First-principles data

crystal	case	theory	Wiberg bond order between arsenic and the coordinating oxygen of the ligand	WBI_min(As–O_oxo)	highest As–oxo Wiberg bond order	WBI of the As–O(hydroxide) bond
[AsO2(H3SiO4)(OH)]⁻ anion in water	tetrahedral, singlet, ligand bound by 1 O, protonated at O ×3; ligand, in any protonation state: silicate	ωB97M-V/SMD//B3LYP-D4 with no outer waters	0.65	1.06	1.15	0.71